Computed values

MgTi (Cmme) by HSE06 (remark: doubtful: it includes the strain energy of another functional's geometry) => formation energy from the elements 0.0 eV per atom
Na2Ag2ThS4 (C2/m) by r2SCAN => formation energy from the elements -1.3 eV per atom
K2TiH5 (P4/mmm) by r2SCAN => formation energy from the elements -0.2 eV per atom
GaAl4P4Sb (R3m) by r2SCAN => formation energy from the elements -0.5 eV per atom
YMn2SiP (I4mm) by PBEsol => formation energy from the elements -0.9 eV per atom
KCu2NbS4 (Ama2) by r²SCAN+SOC => formation energy from the elements -1.0 eV per atom
Ba2Ir2Zn (R-3m) by SevenNet-0 (machine-learned potential) (remark: doubtful: it relaxed to a cell whose proportions differ from the given one's by over 8%) => formation energy from the elements -0.3 eV per atom
TaRuCoCu (F-43m) by PBEsol => formation energy from the elements -0.1 eV per atom